Calculated properties

At the r²SCAN level, Re on the In site in zinc-blende InP in F-43m (global-minimum configuration found for each charge state) shows a diagonal component of the isotropic elastic dipole tensor, P11 = P22 = P33 (charge state +1, EF at VBM, positive for lattice expansion) of -4.9 eV. According to r²SCAN+rVV10, an individual Pt atom on the (100) surface of Ag has an adatom–Ag bond length (shortest) at the lowest-barrier diffusion transition state of 2.53 angstrom, a height above the topmost atom of the clean surface at the saddle point of the lowest-barrier hop of 1.81 angstrom, a Bader charge at the transition state for the most favourable hop of -0.46 e and a Hirshfeld spin moment (absolute value) of the diffusing adatom at the top of the lowest hopping barrier of 0.00 μ_B. At the r²SCAN+rVV10 level, a zero-bias junction of w-Al0.67Sc0.33N(0001) with Ti-terminated TiN(111) on both sides (8 cation planes thick, ordered alloy with zigzag chains of the rarer cation, rock-salt TiN strained to fit the film, abrupt single-domain model, polarized from bottom to top, with one added H atom in the layer of cation plane 5 from the bottom, one per 55 Å², neutral cell) (remark: not checked against measurements; the electrode is strained by up to 5.6%) shows a relaxed nearest-neighbor H–Sc distance for the added H of 2.19 angstrom, a relaxed nearest-neighbor H–N distance for the added H of 1.03 angstrom and a relaxed nearest-neighbor H–Al distance for the added H of 2.09 angstrom. At the RPBE//rev-vdW-DF2 level, the reaction CH2CHCH2* → CH2CHCH* + H* on Al-terminated Ni2Al3(10-11) shows an activation energy from the adsorbed reactant of 1.32 eV. At the ωB97M-V/C-PCM//B3LYP-D4 level, oxidation of the Si-H bond of SiH(NH2)2-H by the HO2⁻ anion in aqueous solution, SiH(NH2)2-H modelling H-rich nitride or polysilazane (stepwise oxidative pathway, 1 M etchant, 3 added explicit waters) (remark: this method missed its lab check; the change with temperature is unreliable; probably overstates the barrier, as another protonated group would leave first; probably too high, as this functional overestimates saddles with a long O-O bond) shows a log10(k_Eyring/s⁻¹) per bond at 80 °C with 1 mol/L etchant of 0.5. At the r²SCAN level, an O atom (bonded to 2 In and 1 Ga; 3.79 Å from the defect) at an O vacancy holding one H (charge -1; as H on metal; the missing O was bonded to 1 In and 2 Ga; nearest metals Ga at 1.8 Å, In at 2.4 Å, Ga at 2.8 Å, In at 3.4 Å and Ga at 3.5 Å) in amorphous In-Ga-Zn-O (In:Ga:Zn = 3:2:1) (remark: such values missed their lab check; a learned potential made the glass; it may ionize in a larger cell; metals trap two of the electrons, and in HSE06 such forms are almost never as stable as charge +1) shows a ¹⁷O quadrupole coupling C_Q (eQV_zz/h) of 4.17 MHz and a η (EFG) of 0.16. According to RPBE//r²SCAN+rVV10, the reaction H2O(g) → OH* + H* (dissociative adsorption; OH goes to the Ge atom and H to the Sn atom) at the two atoms of one dimer (bare Ge and bare Sn) on bare germanium (001) wafer surface, 2×1 reconstructed (surface supercell of 2.56 nm²) (remark: r2SCAN+rVV10 missed its lab check on barriers) has an energy barrier measured from the adsorbed state of 1.29 eV, a relative energy of the transition state (zero = separated reactants) of 1.08 eV and a reverse barrier height Eb,rev of 1.32 eV. According to r²SCAN, an In atom (bonded to 5 O; to 6 O without the defect; 2.58 Å from the defect) at an O vacancy (charge 0; the missing O was bonded to 2 In and 2 Ga; nearest metals In at 1.8 Å, Ga at 2.1 Å, Ga at 2.1 Å, In at 2.6 Å and Ga at 3.3 Å) in amorphous In-Ga-O with In:Ga = 1:2 (remark: such values missed their lab check, which had only other elements; a learned potential made the glass) has a ¹¹⁵In C_Q of 328 MHz and a η (EFG) of 0.54. At the HSE06+rVV10 on r²SCAN+rVV10 geometries level, single Zr adatom on a free-standing pristine 1T-HfSe2 monolayer (remark: the same calculation in r2SCAN+rVV10 missed its lab check; may not be converged) shows a −ΔE_ads at the most stable site, relative to the free atom of 4.76 eV and a saddle-point energy for passing through, measured from the free-atom limit of -2.62 eV. At the PBE0-D3(BJ) on r²SCAN+rVV10 geometries level, the reaction Ti-O + H2 → Ti-H + H-O of one molecule with one Ti-O bond in amorphous SrTiO3 (at one 1.84 Å bond picked for a low product, with the attacked Ti bonded to 5 O, and the leaving O to 1 Ti and 4 Sr at angles of 89°, 95°, 105° and 159° to the bond) (remark: a learned potential made the glass) shows a theoretical Γ-point band gap of the cell before the molecule is introduced of 5.65 eV and a theoretical Eg(Γ) of the cell in the reactant complex of 5.65 eV. At the r²SCAN ΔSCF on r²SCAN+rVV10 geometries level, a surface Ti atom (bonded to 5 O and H; 1.7 Å below the adsorbate-free surface's top heavy atom) beside intact adsorbed SiH2Cl2 on hydroxylated anatase TiO2(001), with 4.7 terminal OH per nm² (coverage 0.78 per nm²) (remark: its lab check passed, but had no case like this; the real surface's full reconstruction is left out; partly dissociated, with a bond stretched by over 18%; its calibration, in a metal, may not carry over; less sure for a transition metal in a compound) shows a Ti 2p3/2 BE (vs. E_vac of the adsorbate-free surface, one-point calibration to experiment) of 463.56 eV. According to transition-state theory on PBEsol, the isolated Zn adatom on Ru(0001) at an A step (square microfacet) (remark: the same calculation in r2SCAN+rVV10 missed its lab check on barriers) has a hopping rate per path for step descent at 25 °C of 6.8e+08 s⁻¹, a hopping rate per path for step descent at 100 °C of 3.3e+09 s⁻¹, a hopping rate per path for step descent at 250 °C of 2e+10 s⁻¹ and a hopping rate per path for step descent at 400 °C of 5.6e+10 s⁻¹. According to PBEsol, randomly placed Ni atoms on Si sites in Ni3Si in Pm-3m (5.8 per 100 lattice sites, or 23% of the Si sites, begun with parallel moments) has a typical Si–Si nearest-neighbor distance of 3.46 angstrom, a typical interatomic distance from silicon to the closest nickel atom of 2.42 angstrom and a typical Ni–Ni nearest-neighbor distance of 2.43 angstrom. At the r²SCAN level, Ta/N co-doped o-Hf0.5Zr0.5O2 (nonpolar Pbcn, Ta on 12.5% of cation sites, N on 6.25% of anion sites) (zero stress, one Hf14Zr14Ta4O60N4 special quasirandom structure (SQS)) (remark: not checked against measurements) shows an energy difference from the polar Pca2_1 phase, E − E(Pca2_1) of 30.0 meV per formula unit. At the HSE06 level, interstitial O near the interface of a-SiO2 on a-InGaZnO4 (interface model 2) (in amorphous InGaZnO4, 4.0 Å from interface 2, coordinated by 2 In and 1 Zn in charge state +2 and by 2 In and 1 Zn in charge state -2) (remark: one site in one model; the defect moves or rebonds away from this site; not converged with the cell's size; its depth differs with its charge; this method missed its lab check) shows an effective correlation energy U (negative for negative-U behavior), charge state 0 of 1.08 eV and an effective correlation energy U (negative for negative-U behavior), charge state -1 of -0.79 eV. At the HSE06 level, Hf on Al's site next to O on N's site in wurtzite AlN in P63mc (charge -1, spin 1/2, about Cs symmetry, nucleus: Al with 4 N at 1.88 to 1.89 Å, 5.32 Å from the atom with the most spin, mean of 2 alike) (remark: the isotropic part lacks core polarization) shows a principal ²⁷Al hyperfine coupling of smallest magnitude of 17.9 MHz, an intermediate-magnitude principal component of A(²⁷Al) of 18.0 MHz and a principal ²⁷Al hyperfine coupling of largest magnitude of 21.7 MHz. According to DD-PBE0 on r²SCAN geometries, an extra Co atom in amorphous SiO2 with one OH group to six Si (charge +1, Fermi level at mid-gap, mean over cells' lowest sites) (remark: not checked against measurements; the glass is a bond-switching model) has a formation energy with μ_Co set to the energy of an isolated Co atom of -2.28 eV. At the PBEsol level, Ru diffusion along the symmetrical [1-10] tilt boundary (Σ = 3, (112) boundary plane) in face-centred cubic Cu (remark: the same calculation in r2SCAN missed its lab check) shows a [1-10] diffusion activation energy, migration plus any defect formation of 1.56 eV and a [11-1] diffusion activation energy, migration plus any defect formation of 1.90 eV. At the HSE06 on r²SCAN+rVV10 geometries level, rock salt AlN with Sr on 4.17% of the cation sites and Ge on 4.17% of the cation sites (stress-free, one quasi-random Al44Sr2Ge2N48 cell) (remark: this method missed its lab check) shows a theoretical band gap (counting any defect levels) of 4.05 eV. According to r²SCAN+rVV10, the reaction O-La(C5H5)2* + H2O → O-La(C5H5)(OH)* + CpH (co-reactant's ligand exchange; following O-H* + LaCp3 → O-La(C5H5)2* + CpH; the grafted La is bonded to two O and two OH of the surface) on α-cristobalite SiO2(101) with 4.9 single silanols per nm² (1.63 nm² cell) has an E_HOMO − E_vac of the slab before the reaction step of -5.69 eV, an energy of the slab's lowest unoccupied state relative to the vacuum level before reaction of -1.69 eV and a surface-normal dipole of the simulation cell at the TS minus that of the surface before reaction (positive outwards) of -0.03 e Å. At the HSE06 on r²SCAN geometries level, an O atom (bonded to 2 Ga and 1 Zn; 3.44 Å from the defect) at two interstitial H from a split H2 (charge 0; as one H on metal and a hydroxyl; the metals nearest to either H are Ga at 1.6 Å, Ga at 2.4 Å, Ga at 2.5 Å, Zn at 2.8 Å and Ga at 3.0 Å) in amorphous Ga-Zn oxide (Ga:Zn = 5:1) (remark: such values missed their lab check; a learned potential made the glass) shows a ¹⁷O quadrupole coupling C_Q (eQV_zz/h) of 5.68 MHz. At the harmonic transition-state theory on rev-vdW-DF2 level, I atom transfer from adsorbed SiI4 to the Si-terminated Mo5Si3(110) surface, leaving SiI3* (remark: this method missed its lab check on barriers; the barrier may be too low, as DFT didn't follow the whole path; it probably has a faster way to split) shows a log10 of the forward rate coefficient in s⁻¹ at 200 °C of 9.8, a log10 of the forward rate coefficient in s⁻¹ at 300 °C of 10.3, a log10 of the forward rate coefficient in s⁻¹ at 400 °C of 10.7, a log10 kb (s⁻¹ per site, unit coverages) at 300 °C of 5.0 and a common logarithm of the reaction probability per molecule striking the surface from the gas at 300 °C of 0.0. At the RPBE level, N diffusion along the coincidence interface of Cu(111) with N-terminated TiN(111) (4:3 coincidence cell, rotation angle 30°, TiN strained by -2.4% and -2.4%) (remark: the same calculation in r2SCAN missed its lab check; an idealized interface) shows a substitutional N energy relative to the most stable N site there of 0.05 eV and an energy difference between interstitial N and the most stable state of N there of 0.00 eV. According to r²SCAN on HSE06 geometries, Mg at a substitutional site next to S at a substitutional site in cubic diamond (C) (charge -1, spin 1/2, about Cs symmetry, nucleus: C with 4 C at 1.47 to 1.57 Å, 2.89 Å from the atom with the most spin, mean of 2 alike) (remark: this charge is never the stable one; probably depends on the cell's size) has a spin-up minus spin-down electron count in the atom's Voronoi cell of 0.006 electrons. At the HSE06-D3(BJ)//r²SCAN+rVV10 level, the etch step *AsH2 + *AsH → *As + AsH3(g) (AsH3 forming from AsH2 and a neighbouring AsH; once the site has reacted with 3 HBr) on bare In0.5Ga0.5As(110) slab (in-plane cell area of 1.46 nm²) (remark: not checked against measurements; a higher saddle may lie on the way; the alloy is an ordered stand-in; the initial surface may have a lower form) shows an activation energy of 1.99 eV. At the r²SCAN+rVV10 level, antipolar orthorhombic (Pbca) ZrO2 with Al on 12.5% of the cation sites and compensating vacancies on 3.12% of the O sites, with the dopants filling adjacent cation planes in turn, normal to the polar phase's c axis (stress-free, Zr28Al4O62 cell) (remark: not checked against measurements; the polar phase is strongly distorted) shows an energy difference from the polar Pca2_1 phase, E − E(Pca2_1) of 22.6 meV per formula unit. According to r²SCAN+rVV10 + transition-state theory with a kT/h prefactor, a Si DB (SiO2≡Si•) near the SiO2/strained Si0.75Ge0.25(110) interface (Si0.75Ge0.25 lattice-matched to Si) (1.4 Å into the amorphous SiO2 from interface 1, total charge 0, reaction: Si-Cl + H2O → Si-OH + HCl) (remark: one path at one site in one model; a higher saddle may be missing; not checked against measurements) has a common logarithm of the forward rate coefficient in s⁻¹, with zero-point correction, at 125 °C of 0.0, a common logarithm of the forward rate coefficient in s⁻¹, with zero-point correction, at 400 °C of 5.5, a log10 of the reverse-reaction rate per second with zero-point vibrational energy correction, 125 °C of -1.7 and a log10 of the reverse-reaction rate per second with zero-point vibrational energy correction, 400 °C of 4.5. At the PBEsol ΔSCF on r²SCAN+rVV10 geometries level, a Si atom (in C3H7Si; bonded to 3 C, and to 4 Ti of the surface) of reacted SiMe3Cl (split into C3H7Si (on Ti), 2 × H (on Ti) and Cl (on Ti)) on bare Ti(0001) (coverage 0.84 per nm²) (remark: its lab check passed, but had no case like this; other products may be lower) shows a Si 2p3/2 core-level binding energy (CLBE, Fermi-level reference, aligned to one measured peak) of 100.09 eV. At the RPBE//r²SCAN+rVV10 level, the etch step *Al + *OH + HCl(g) + H2O(g) → *Al-Cl + H2O(g) + H2O(g) (HCl turning OH into H2O, with H2O as the proton's relay) on hydroxylated (1-102) surface of α-Al2O3, with terminal and bridging OH at 4.1 and 4.1 nm⁻² respectively (in-plane cell area of 1.22 nm²) (remark: not checked against measurements) shows a ΔE_ads of the co-adsorbed reactant pair (negative if favorable) of -1.31 eV and a reaction energy from separated reactants to separated products at the most favorable site found of -0.28 eV. At the r²SCAN level, Si on Hf's site next to W on Hf's site in monoclinic HfO2 in P21/c (net spin 1 μB at charge -1 and 2 μB at charge -2, in a metastable form at charge -1) (remark: may be a broken-symmetry spin state; this method missed its lab check) shows an ε(−1/−2) − Ev of 4.11 eV and an Ec − ε(−1/−2) of 0.48 eV. According to r²SCAN, polar orthorhombic (Pca21) HfO2 with Y on 6.25% of the cation sites and Nb on 6.25% of the cation sites (Hf28Y2Nb2O64 SQS (one configuration), (001) film strained biaxially by 0%, collective polarization reversal, o-t-o path) (remark: the same calculation in r2SCAN+rVV10 missed its lab check; real films switch at far lower fields) has an intrinsic coercive field for forward switching, from the steepest slope of the energy path of 14.1 MV/cm and an intrinsic coercive field from the maximum slope of the switching path, backward of 15.2 MV/cm. According to HSE06, Ag migration by the interstitial mechanism in zinc-blende ZnS in F-43m (path: the lowest for long-range travel, charge +1) (remark: a rival form or path lies close; an unconfirmed saddle; not checked against measurements) has a lowest principal component of the activation elastic dipole tensor, transition state minus the orientation average of the ground state (positive if the crystal expands) of -0.6 eV, a ΔP2 (ΔP1 ≤ ΔP2 ≤ ΔP3), principal values of the saddle-point elastic dipole minus the orientation-averaged ground-state dipole, positive = expansive of 3.6 eV and a largest eigenvalue of ΔPij = Pij(saddle) − ⟨Pij(ground state)⟩ averaged over orientations (positive for lattice expansion) of 3.6 eV.